Calculated properties

## Cu$_2$Cs$_2$SSe(010) slab [Amm2], 5.4 Å film
PET-OMat-S (machine-learned potential) results
surface energy σ: 0.17 J/m^2

## Ni$_2$MgAsO$_6$ [R3], neutral copper interstitial defect, 40-atom cell
MVS results
remark: doubtful
electronic density of states near the Fermi level (within about 0.4 eV): 0.216 states/eV per atom
spin polarization around the Fermi energy: 90.39 %
net spin magnetization integrated over the cell: 13 μ_B
largest atomic spin magnetic moment: 1.572 μ_B

## SnZn$_2$Au$_8$ [C2/m]
r²SCAN results
min. internuclear distance: 2.663 angstrom

## ReZnF$_6$ [R$\bar{3}$], silver incorporated on the zinc sublattice, 1 in 4
r²SCAN results
net spin magnetization integrated over the cell: 11 μ_B
largest atomic spin magnetic moment: 1.782 μ_B

## Sr$_2$N$_2$I [P$\bar{1}$], lanthanum incorporated on the strontium sublattice, 1 in 12
r²SCAN+SOC results
electronic density of states near the Fermi level (within about 0.4 eV): 0.363 states/eV per atom

## ZnIr$_2$Hf(110) slab [Fm$\bar{3}$m], 6.6 Å film
r²SCAN results
mean nearest-neighbour distance: 2.641 angstrom
slab thickness between the outermost nuclei: 4.987 angstrom
min. internuclear distance: 2.585 angstrom

## SnFeLaSrO$_6$ [Pc], manganese incorporated on the iron sublattice, 1 in 4
HSE06 results
remark: not the ground state; doubtful: it includes the strain energy of another functional's geometry
substitution energy: -0.15 eV

## AlSc$_6$N$_7$ [R$\bar{3}$], phosphorus incorporated on the nitrogen sublattice (next to 6 Sc), 1 in 14
MACE-MPA-0+D3(BJ) (machine-learned potential) results
substitution energy: 3.33 eV

## Ti$_2$Zr$_2$GeSi [P4mm], indium incorporated on the silicon sublattice, 1 in 4
LDA results
electronic density of states near the Fermi level (within about 0.4 eV): 0.896 states/eV per atom

## trisodium antimonate (Na$_3$SbO$_4$) [P4$_1$22]
SevenNet-0 (machine-learned potential) results
formation energy per atom: -1.69 eV/atom
lab value: Na3SbO4 (phase not stated): formation enthalpy -352 kcal/mol (298 K)

## Sc$_6$Te$_3$SeS$_2$(010) slab [C2/m], 11.6 Å film
HSE12s results
remark: doubtful: it includes the strain energy of another functional's geometry
surface energy σ: 0.96 J/m^2

## ZnMgO$_2$(100) slab [Pmma], 19.1 Å film
r²SCAN+D4 results
ionization potential: 5.28 eV